DFT results

When a substrate-free layer, 1.06 nm thick, parallel to the (100) plane of titanium nitride (#225) (5 atomic layers, with 5.6 O atoms/nm² adsorbed in an ordered layer on the top face, 300 K, current along [011]) is calculated with r2SCAN (remark: not checked against measurements; partly reconstructed from the ideal cut), the ballistic conductance per width (Fermi level shifted by -0.2 eV) is 11.9 G₀/nm, the ballistic conductance per width (Fermi level shifted by -0.1 eV) is 12.3 G₀/nm, the ballistic conductance per width (Fermi level shifted by +0.1 eV) is 14.2 G₀/nm and the ballistic conductance per width (Fermi level shifted by +0.2 eV) is 15.6 G₀/nm. When a free-standing 0.81 nm thick (101) film of Al3Hf (I4/mmm) (D022 structure, 9 atomic layers, both faces Al-terminated and cut 0.90 Å above the next Al layer, 300 K, current along [1-1-1]) is calculated with r2SCAN (remark: not checked against measurements; partly reconstructed from the ideal cut), the ballistic conductance per width (Fermi level shifted by -0.2 eV) is 4.40 G₀/nm, the ballistic conductance per width (Fermi level shifted by -0.1 eV) is 3.51 G₀/nm, the ballistic conductance per width (Fermi level shifted by +0.1 eV) is 3.21 G₀/nm and the ballistic conductance per width (Fermi level shifted by +0.2 eV) is 3.25 G₀/nm. When a free-standing 1.22 nm thick (100) film of PtAl (P213) (10 atomic layers, both faces Al/Pt-terminated and cut 0.92 Å above the next Al/Pt layer, with 4.2 Cl atoms/nm² adsorbed in an ordered layer on the top face, 300 K, current along the less conductive in-plane <100> axis) is calculated with PBEsol on rescaled r2SCAN geometries (remark: not checked against measurements), the ballistic conductance per width (Fermi level shifted by -0.2 eV) is 5.03 G₀/nm, the ballistic conductance per width (Fermi level shifted by -0.1 eV) is 3.50 G₀/nm, the ballistic conductance per width (Fermi level shifted by +0.1 eV) is 4.42 G₀/nm and the ballistic conductance per width (Fermi level shifted by +0.2 eV) is 4.47 G₀/nm. When a substrate-free layer, 3 nm thick, parallel to the (111) plane of nickel (#225) (15 atomic layers, 300 K, current along [1-21]) is calculated with r2SCAN on rescaled PBEsol geometries (remark: not checked against measurements), the ballistic conductance per width (Fermi level shifted by -0.2 eV) is 52.7 G₀/nm, the ballistic conductance per width (Fermi level shifted by -0.1 eV) is 53.6 G₀/nm, the ballistic conductance per width (Fermi level shifted by +0.1 eV) is 57.8 G₀/nm and the ballistic conductance per width (Fermi level shifted by +0.2 eV) is 57.3 G₀/nm.